| Compound | Case | Theory | Remark | ¹¹⁵In isotropic hyperfine coupling constant [MHz] | Weakest principal hyperfine coupling to the indium-115 nucleus [MHz] | ¹¹⁵In A-tensor principal value (middle by absolute value) [MHz] | ¹¹⁵In hyperfine coupling tensor principal component (largest in magnitude) [MHz] |
|---|---|---|---|---|---|---|---|
| amorphous multicomponent oxide with In, Ga and Zn cations in a mole ratio of 2:3:1 | In atom (neighbours O at 2.04, 2.07, 2.10 and 2.41 Å; nearest metal Zn at 2.93 Å; 1.41 Å from the defect) at an O vacancy (charge +1; the missing O was bonded to 1 In and 2 Ga; nearest metals In at 1.4 Å, Ga at 2.0 Å, Ga at 2.4 Å, In at 3.3 Å and Zn at 3.5 Å) | LAK on r2SCAN geometries | not checked against measurements; a learned potential made the glass; the isotropic part lacks core polarization; this form is never the stable one in HSE06 | 1184 | 1121 | 1123 | 1308 |